Calculated properties

DFT-r2SCAN run on NiAs-type TiS, (10-10) slab, 8.3 Å film finished: E_vac − E_F = 3.9 eV
PBE+D3(BJ) run on Sb4SeTe5 [P2/m] finished: V/N = 31 Å³/atom